[the Bethe-Salpeter equation (on r2SCAN's bands)] orthorhombic SrZrO3 (Pnma, #62): BSE binding energy of the lowest singlet exciton = 0.617 eV, singlet–triplet energy gap ΔEST = 19.7 meV, oscillator strength of the first bright exciton along its strongest polarization direction = 1.4 per nm³, first bright exciton's total oscillator strength = 0.46 per nm³, offset above S1 of the lowest singlet exciton that is not optically dark = 201 meV, energy of the first bright exciton relative to the lowest singlet exciton = 201 meV
[DFT-HSE06] Ag4 O17 W5 (P-1, #2): calculated minimum vertical gap between the valence and conduction bands = 3.63 eV, density = 7.14 g/cm^3, energy relative to competing phases = 15 meV atom⁻¹
[Boltzmann equation in r2SCAN, with Ca's mass set to 87.6] Ba1 Ca2 O3 (P-3m1, #164), temperature: 300, mass of: Ca, mass: 87.6: orientation-averaged phonon thermal conductivity at 300 K from the Boltzmann transport equation using r²SCAN and a modified mass for one element = 4.00 W/(m K), largest principal value of the r2SCAN BTE lattice thermal conductivity tensor at 300 K with the mass of one element artificially altered = 4.30 W/(m K), smallest principal component of the lattice thermal conductivity tensor at 300 K from the Boltzmann transport equation with r²SCAN and a modified mass for one element = 3.85 W/(m K), r2SCAN-BTE phonon thermal conductivity anisotropy factor (highest/lowest direction) at 300 K after changing the atomic mass of one element = 1.12, orientationally averaged lattice thermal conductivity κl at 300 K with monoisotopic elements and mass substitution on one species (Peierls–Boltzmann equation, r2SCAN) = 4.02 W/(m K), r²SCAN BTE mode-averaged phonon linewidth normalized by frequency at 300 K with mass substitution on one element = 4.18 %
[Boltzmann equation in the hybrid HSE06] Cd1 Ga1 S1 Sb1 (R3m, #160): ratio of coherences' conductivity κC to total lattice thermal conductivity at 300 K (Boltzmann equation, HSE06) = 0.50 %, κL anisotropy (max/min) at 300 K from the HSE06 phonon BTE = 1.11, HSE06 Boltzmann-transport lattice thermal conductivity κl along the poorest-conducting direction at 300 K = 10.78 W/(m K), average phonon linewidth-to-frequency ratio at 300 K from the Boltzmann transport equation with HSE06 = 1.04 %, average lattice thermal conductivity at 300 K (HSE06) = 11.56 W/(m K)
[DFT-r2SCAN] Ba2Ag3InSn4 (P-4m2), (102) surface: surface energy σ = 0.60 J m-2
[MPB, on r2SCAN with the gap of HSE06] Ag1 Al1 Te2 (I-42d, #122): min. pitch of two adjacent waveguides operating at 1550 nm = 1394 nm
[r2SCAN's bands fitted to HSE06's (with spin-orbit coupling)] ordered Ga0.5Al0.5As0.5P0.5 (R3m, #160): bandgap of the input band structure (HSE06 with SOC) = 1.98 eV
[r2SCAN+rVV10] As1 Au2 Rb1 S4 (I222, #23): density = 5.41 g/cm^3, energy relative to competing phases = 40 meV atom⁻¹, crystal binding energy relative to isolated atoms = 3.38 eV per atom
[r2SCAN, from the optical spectrum] Sc4CP2 (Pbam): intraband plasma frequency = 2.30 eV
[DFT-HSE06] HfB2O5 (P21/c): calculated minimum vertical gap between the valence and conduction bands = 6.42 eV, calculated band gap with SOC = 6.27 eV
[r2SCAN+DMFT at 600 K with a fixed double counting, paramagnetic, with an assumed rate for phonons] M6C-type W3Fe3C: ρ(T = 600 K) calculated within DMFT = 86 μΩ-cm
[r2SCAN+rVV10] La3 O1 Sb2 (Pnma, #62) (remark: the magnetic order is undecided): net magnetization = 0.04 Bohr magnetons per atom